Simulation summary

When a boron-on-aluminum substitution complexed with an aluminum monovacancy in AlN (ground-state configuration in each charge state) is calculated with HSE06 (remark: not checked against measurements), the lowest eigenvalue of the elastic dipole tensor in charge state -3, with the Fermi level at the VBM (positive for lattice expansion) is -27.1 eV, the intermediate principal value of the force dipole tensor (elastic dipole, positive for dilation of the crystal) in the -3 charge state, E_F at the valence band top is 6.6 eV and the largest elastic dipole eigenvalue at charge -3, Fermi energy at the valence-band maximum (positive if the lattice expands) is 13.0 eV.
When the phosphorus interstitial in m-HfO2 (most stable configuration on the diffusion path) is calculated with r²SCAN (remark: not checked against measurements), the lowest eigenvalue of the elastic dipole tensor in charge state -1, with the Fermi level at the VBM (positive for lattice expansion) is 4.8 eV, the intermediate principal value of the force dipole tensor (elastic dipole, positive for dilation of the crystal) in the -1 charge state, E_F at the valence band top is 15.4 eV and the largest elastic dipole eigenvalue at charge -1, Fermi energy at the valence-band maximum (positive if the lattice expands) is 26.1 eV.
We ran DD-r2SCAN on aluminum on a lattice site complexed with arsenic on a lattice site in Si (ground-state configuration in each charge state) and found that its minimum principal component of the elastic dipole tensor for q = 0 (positive = expansive) is 3.8 eV, its second-largest principal component of the elastic dipole tensor for charge state 0 (positive if the defect expands the lattice) is 4.4 eV and its largest eigenvalue of the defect force-dipole tensor at charge 0 (positive when the defect expands the lattice) is 4.4 eV.
We ran HSE06 on N on Ge's site next to interstitial F in diamond-cubic Ge (space group Fd-3m) (in its lowest form at each charge) and found that its minimum principal component of the elastic dipole tensor for q = 0 (positive = expansive) is -12.5 eV, its second-largest principal component of the elastic dipole tensor for charge state 0 (positive if the defect expands the lattice) is -11.2 eV and its largest eigenvalue of the defect force-dipole tensor at charge 0 (positive when the defect expands the lattice) is 13.2 eV.